First-principles data

We ran r2SCAN meta-GGA on Sc5Sb4Se (Immm) and found that its density is 5.37 g/cm³, its energy above competing phases is 11 meV/atom, its cohesive energy is 4.53 eV/atom and its states at Fermi level is 0.27 per eV per atom.
When MnFe3Al4 (I4/mmm) is calculated with r2SCAN meta-GGA, the density is 5.35 g/cm³, the energy above competing phases is 61 meV/atom, the cohesive energy is 4.15 eV/atom and the states at Fermi level is 0.45 per eV per atom.
When Zr6ZnGa (Fm-3m) is calculated with r2SCAN meta-GGA, the density is 6.92 g/cm³, the energy above competing phases is 27 meV/atom, the cohesive energy is 5.06 eV/atom and the states at Fermi level is 0.91 per eV per atom.
When Ni5Ir4 (I4/mmm) is calculated with r2SCAN meta-GGA, the density is 15.88 g/cm³, the energy above competing phases is 75 meV/atom, the cohesive energy is 5.69 eV/atom and the states at Fermi level is 1.27 per eV per atom.
When CuZn7Sn8As16 (I-4) is calculated with HSEsol, the density is 5.65 g/cm³ and the energy above competing phases is 16 meV/atom.
We ran r2SCAN meta-GGA on SrPt4Si4 (I422) and found that its density is 9.97 g/cm³, its energy above competing phases is -10 meV/atom, its cohesive energy is 5.67 eV/atom and its states at Fermi level is 0.14 per eV per atom.
We ran r2SCAN meta-GGA on Ba9Sn3O2 (P-3m1) and found that its density is 5.37 g/cm³, its energy above competing phases is 61 meV/atom, its cohesive energy is 3.68 eV/atom and its states at Fermi level is 0.40 per eV per atom.
We ran DFT (PBEsol) on NdVGe3 (P63/mmc) and found that its density is 7.47 g/cm³, its energy above competing phases is 14 meV/atom and its states at Fermi level is 0.36 per eV per atom.
As measured, Ba2TiSi2O8 (P4bm) has a density of 4.43 g/cm³ (fresnoite). When fresnoite (Ba2TiSi2O8) is calculated with r2SCAN meta-GGA, the density is 4.41 g/cm³, the energy above competing phases is -19 meV/atom and the cohesive energy is 6.43 eV/atom.
In the lab, Ag2P3 (phase not stated) shows a density of 4.63 g/cm³ (293 K). We ran r2SCAN meta-GGA on Ag2P3 (C2/m) and found that its density is 5.24 g/cm³, its energy above competing phases is 14 meV/atom and its cohesive energy is 3.21 eV/atom.
We ran r²SCAN+U on NiNb2O6 (P42/mnm) and found that its density is 5.55 g/cm³ and its energy above competing phases is 30 meV/atom.
When La24DyGa7O48 (Cm) is calculated with r2SCAN meta-GGA, the density is 6.19 g/cm³ and the energy above competing phases is 14 meV/atom.